Calculated properties

We ran r2SCAN+rVV10 on an I atom (in HfI3; bonded to Hf; accepting an H bond from O; one of 3 alike) of the adsorbed product of the step O-H* + HfI4 → O-HfI3* + HI on hydroxylated α-Al2O3(0001), with 15.3 bridging OH per nm² (coverage 0.73 per nm²) (remark: the product may have lower forms) and found that its r(I-Hf) is 2.80 Å, its H-bond distance as acceptor, measured to the H on the donor O is 2.69 Å and its z − z(top heavy atom of the adsorbate-free surface) is 3.1 Å.